r²SCAN run on Pt on amorphous HfSiO4 (remark: a learned potential made the glass) finished: work function of the parted electrode = 5.330 eV, unrelaxed work of separation = 0.649 J/m²
r2SCAN+rVV10 run on cubic ZrIr3 (100)/TiO2 (112) (I41/amd) finished: shortest distance across = 1.98 Å, interface dipole = -0.99 eV
r2SCAN+rVV10 with HSE06 band edges run on film of hexagonal Si3N4 (0001) on trigonal SrMg2As2 (0001) finished: valence offset (film less substrate) = -0.55 eV, conduction offset (film less substrate) = 3.38 eV
r2SCAN+rVV10 run on I41/amd Sn(100) on P3m1 CuScS2(11-20) (remark: this method failed a lab check: work of separation) finished: work of separation = 0.75 J/m²
r2SCAN+rVV10 run on cubic LaPt2 (111)/orthorhombic IrSi (010) finished: work of separation = 3.35 J/m², shortest distance across = 2.31 Å, contact potential = -1.05 eV
r2SCAN+rVV10 run on film of cubic CdS (110) on tetragonal CdSnAs2 (110) (remark: not checked against measurements) finished: valence offset (film less substrate) = -1.11 eV, conduction offset (film less substrate) = 0.40 eV
r2SCAN+rVV10 with HSE06 band edges run on film of cubic AgCl (100) on TiO2 (112) (I41/amd) finished: valence offset (film less substrate) = 2.26 eV, conduction offset (film less substrate) = 1.02 eV
r2SCAN with HSE06 band edges run on La4Rh3/In2AsP (110) (remark: this method failed its lab check) finished: electron barrier = 0.06 eV, hole barrier = 0.70 eV
r2SCAN+rVV10 run on cubic LaZn (100)/tetragonal ZnGa2Te4 (100) (remark: this method failed a lab check: work of separation) finished: work of separation = 1.80 J/m²
r2SCAN+rVV10 run on Mn5Si3-type Ti5Si3 (10-10)/cubic ZnTe (110) finished: shortest distance across = 2.56 Å, interface dipole = -0.64 eV
r²SCAN run on a-Ga2O3 in contact with InAlAs2 (remark: a learned potential made the glass; this method failed its lab check) finished: insulator density = 4.987 g/cm³, insulator's optical permittivity = 3.396
dielectric-dependent PBE0 run on a-Nb0.7La0.3O2.2 in contact with 4H-SiC (remark: a learned potential made the glass) finished: calculated insulator gap = 5.403 eV
r2SCAN+rVV10 run on I4/m Hf5Te4(100) on C2/c GdNbO4(010) finished: shortest distance across = 2.13 Å, interface dipole = -0.13 eV
HSE06 run on Si0.5Ge0.5 on (111) Si with Pb substitution for either Ge or Si at the interface, 1.95×10¹⁴ cm⁻² (remark: the alloy is an ordered stand-in) finished: segregation energy (from the interior of Si) = -0.05 eV, segregation energy (from the interior of Si0.5Ge0.5) = -0.08 eV, partition energy (inside Si0.5Ge0.5 less inside Si) = 0.02 eV, shift of the band offsets (Si0.5Ge0.5 less Si) = -0.01 eV
r2SCAN+rVV10 with HSE06 band edges run on film of monoclinic Ta2O5 (100) on rhombohedral MgTiO3 (01-12) finished: valence offset (film less substrate) = 0.65 eV, conduction offset (film less substrate) = 0.07 eV
r2SCAN with HSE06 band edges run on Rh2P/AlN (000-1) (remark: this method failed its lab check) finished: electron barrier = 2.13 eV, hole barrier = 3.48 eV